Computed values

crystal & space group & case & method & remark & result \\
\hline
diamond cubic silicon & Fd-3m & substitutional cadmium (CdSi), charge -1, spin 1/2, about Cs symmetry, nucleus: Cd with 4 Si at 2.48 to 2.61 Å, part of the defect, 2.61 Å from the atom with the most spin & HSE & sensitive to the k-mesh & atomic spin population (Voronoi partitioning) 0.124 electrons; Ns↑ − Ns↓ in the atom's PAW sphere -0.003 electrons; local p-channel spin population (PAW-sphere projection) 0.068 electrons; Nd↑ − Nd↓ in the atom's PAW sphere 0.015 electrons; f-projected spin magnetization within the atom's PAW sphere 0.001 electrons \\
low-density a-InGaZnO4 model with ρ = 5.24 g·cm⁻³ & - & O atom (of a hydroxyl; neighbours In at 2.12 Å (which has 5 O), Zn at 2.19 Å (5 O), In at 2.32 Å (5 O); H at 0.967 Å; 0.97 Å from the defect) at interstitial H (charge -1; as a hydroxyl; nearest metals Zn at 2.4 Å, In at 2.7 Å, Zn at 2.8 Å, In at 2.9 Å and In at 2.9 Å) & HSE06 on r²SCAN geometries & such values missed their lab check; a learned potential made the glass; it may ionize in a larger cell; metals trap two of the electrons, and in HSE06 such forms are almost never as stable as charge +1 & C_Q(¹⁷O) -6.63 MHz; asymmetry ηQ of the quadrupole coupling tensor 0.64 \\
monoclinic zirconia & P2_1/c & oxygen-site hydrogen (HO), Wyckoff 4e, first shell of 3 Zr + 1 O, mean neighbour distance 2.21 Å, at the chemical-potential limit most favourable to the defect (H: -0.71 eV, O: -5.38 eV, zero = pure element) & r²SCAN with HSE06 band edges & not checked against measurements & defect formation energy ΔHD,q (q = +1, EF = EV) -3.60 eV; defect formation energy ΔHD,q (q = -1, EF = EV) 6.13 eV; defect formation energy E^f for a mid-gap Fermi level -0.99 eV \\
CH3N(CH)NH2* → CH3NCH* + NH2* on Ni(111) & - & - & rev-vdW-DF2 & this method missed its lab check & energy barrier for the surface reaction from the adsorbed initial state 0.33 eV \\
amorphous In-Ga-Zn oxide (In:Ga:Zn = 2:1:3) & - & In atom (bonded to 5 O; 3.54 Å from the defect) at an O vacancy holding one H (charge -1; as H on metal; the missing O was bonded to 1 In, 1 Ga and 2 Zn; nearest metals In at 1.9 Å, Ga at 1.9 Å, Zn at 2.4 Å, Zn at 2.4 Å and Zn at 3.4 Å) & r²SCAN & such values missed their lab check, which had only other elements; a learned potential made the glass; it may ionize in a larger cell; metals trap two of the electrons, and in HSE06 such forms are almost never as stable as charge +1 & ¹¹⁵In C_Q -299 MHz; asymmetry ηQ of the quadrupole coupling tensor 0.88 \\
the gas-phase dissociative ionization e⁻ + SnOF → SnO + F⁺ + 2 e⁻ & - & - & ωB97M-V//ωB97X-D3(BJ) & not checked against measurements; unsure, as CCSD(T) disagrees & reaction threshold energy from thermochemistry at 0 K 20.55 eV \\
H loss from adsorbed Mo(NH3)Cl3 to give Mo(NH2)Cl3* and H* on β-Mo2N(001) with Mo/N termination & - & - & rev-vdW-DF2 & - & length of the breaking N-H bond in the transition state 1.30 Å; abs(ν_imag) at the TS, rigid slab 1050 cm^-1; net QTAIM charge on the adsorbate in the transition state -1.01 e; ZPVE correction to the forward barrier height -0.17 eV \\
gas-phase reaction TiCl2(OiPr)2 → TiCl2(OiPr) + OiPr & - & - & CCSD(T)//PBE0-D3(BJ) & not checked against measurements & bond dissociation enthalpy at 298 K 419.9 kJ/mol \\
WCl5 adsorbate on the (101) surface of α-cristobalite SiO2 bearing 2.4 Me3SiO– and 2.4 OH groups per nm² & - & undissociated, 0.61 molecules/nm² & r²SCAN+rVV10 & distant slab atoms move, so it may depend on the cell's size; one of several forms of this termination & net Bader charge of the adsorbate -0.07 e; adsorption-induced change in vacuum level, ΔE_vac 0.45 eV; absolute value of the Hirshfeld magnetic moment on the adsorbate 0.97 μ_B \\
wurtzite zinc oxide & P6_3mc & palladium interstitial (Pd_i) & r²SCAN & - & QTAIM charge of the Pd atom with the defect in the +3 charge state 1.02 e; QTAIM charge of the Pd atom with the defect in the +1 charge state 0.37 e; QTAIM charge of the Pd atom with the defect in the 0 charge state 0.00 e \\
reaction MoH2Cp2* → MoHCp2* + H* on Mo(321) & - & - & harmonic transition-state theory on rev-vdW-DF2 & this method missed its lab check on barriers; the barrier may be too low, as DFT didn't follow the whole path; it probably has a faster way to split & log10(k1/s⁻¹), forward step, T = 200 °C 12.9; log10(k1/s⁻¹), forward step, T = 300 °C 12.9; log10(k1/s⁻¹), forward step, T = 400 °C 12.9; log10 of the reverse rate constant in s⁻¹ at 300 °C, per site at unit coverages 2.7; log10 of the fraction of gas-phase collisions with the surface that lead to reaction at 300 °C 0.0 \\
Si dangling bond (backed by one Ge, one O and one Si) with added OH near the interface of HfO2/SiO2 on Si0.75Ge0.25(001) strained to Si & - & 0.6 Å into the Si0.75Ge0.25 from interface 1, its upper (001) face against SiO2 & r²SCAN & one site in one model; the site was built around H, so may be tight; a lower structure may be missing; not checked against measurements & OH-radical binding energy (bound if >0), q = 0 before and after binding 4.94 eV; binding energy (positive if bound) relative to a free OH radical (Fermi level at the VBM of Si0.75Ge0.25) 4.94 eV; binding energy (positive if bound) relative to a free OH radical (Fermi level at mid-gap of Si0.75Ge0.25) 4.94 eV; binding energy (positive if bound) relative to a free OH radical (Fermi level at the CBM of Si0.75Ge0.25) 4.94 eV \\